Task: estimate the HSE06 on r2SCAN+rVV10 geometries result for Ga and La co-doped wurtzite AlN (16.7% and 16.7% of cation sites, respectively) (stress-free, one quasi-random Al32Ga8La8N48 cell) (remark: this method missed its lab check).
Answer: calculated band gap (counting any defect levels) 3.32 eV

Q: What does RPBE//rev-vdW-DF2 give for Ru(CH2C(CH)CH2)(CO)3 on the mixed Al/Ru termination of RuAl(110) (remark: the same calculation in rev-vdW-DF2 missed its lab check; a ligand is bound by another atom than usual)?
A: The energy of formation from Ru(s), CH4(g), H2O(g) and H2(g) is 9.46 eV.